{"compound": "C₄H₆N₂OS", "space_group": "P2₁2₁2₁, #19", "method": "r2SCAN + spin-orbit coupling", "spin-splitting energy ΔE (VB) [meV]": 1, "SOC-induced conduction-band spin splitting [meV]": 0.00}
{"compound": "AlO₆ScZn₃", "space_group": "R3m, #160", "method": "r2SCAN + spin-orbit coupling", "spin-splitting energy ΔE (VB) [meV]": 0.00, "SOC-induced conduction-band spin splitting [meV]": 0.00}
{"compound": "Nb12WO33", "space_group": "C2", "method": "r2SCAN + spin-orbit coupling", "spin-splitting energy ΔE (VB) [meV]": 2, "SOC-induced conduction-band spin splitting [meV]": 0.00}
{"compound": "HgTe", "space_group": "Pnma", "method": "r2SCAN + spin-orbit coupling", "spin-splitting energy ΔE (VB) [meV]": 0.00, "valence-band spin-splitting constant [eV Å]": 0.00, "SOC-induced conduction-band spin splitting [meV]": 0.00, "conduction-band spin-splitting coefficient α [eV Å]": 0.00}